- Cu1 F6 Sr2 (space group Pba2, orthorhombic): r2SCAN+U formation energy -3.44 eV/atom
- Br2 Cl2 Cs2 Cu1 (space group Cmce, orthorhombic): r2SCAN+U+rVV10 site moments (Cu) 0.54 μB, site moments (Br) 0.09 μB, site moments (Cl) 0.08 μB
- B2 Mn1 O6 Sr2 (space group R-3m, rhombohedral): r2SCAN+U mean Bader charge (Sr) 1.64 e, mean Bader charge (Mn) 1.57 e, mean Bader charge (B) 2.39 e, mean Bader charge (O) -1.61 e
- Am1 Ga1 O6 Te1 (space group P-31c, trigonal): r2SCAN electrons per atom (filled shells, Ga 4s) 0.5, band centre from the valence band top (filled shells, Ga 4s) -7.36 eV, electrons per atom (filled shells, Ga 4p) 0.7, band centre from the valence band top (filled shells, Ga 4p) -5.42 eV, electrons per atom (filled shells, Am 6d) 1.0, band centre from the valence band top (filled shells, Am 6d) -4.71 eV
- Li5 N3 Ni3 (space group P-62m, hexagonal): r2SCAN states at the Fermi level per eV per atom of its element (Ni 3d) 0.64, states at the Fermi level per eV per atom of its element (N 2p) 0.36
- La4 N1 P1 Te2 (space group P2/m, monoclinic): r2SCAN+rVV10 electrons per atom (filled shells, La 5d) 1.9, band centre from the Fermi level (filled shells, La 5d) -2.65 eV, electrons per atom (filled shells, La 4f) 0.2, band centre from the Fermi level (filled shells, La 4f) -2.20 eV, electrons per atom (filled shells, P 3p) 3.7, band centre from the Fermi level (filled shells, P 3p) -2.55 eV
- Cl9 Cs2 Sb2 Tl1 (space group P-3m1, trigonal): r2SCAN+rVV10 shifted to the HSE06 gap refractive index at long wavelengths 2.06, electronic permittivity 4.25, refractive index at 589 nm 2.20, birefringence at long wavelengths 0.008, birefringence at 589 nm 0.017, Abbe number 8.4
- ordered W<sub>0.5</sub>Mo<sub>0.5</sub>TeSe (space group P-6m2, hexagonal): r2SCAN+rVV10 electrons per atom (filled shells, W 5d) 5.2, band centre from the valence band top (filled shells, W 5d) -2.43 eV, electrons per atom (filled shells, Mo 4d) 5.2, band centre from the valence band top (filled shells, Mo 4d) -3.26 eV, electrons per atom (filled shells, Te 5s) 1.8, band centre from the valence band top (filled shells, Te 5s) -11.38 eV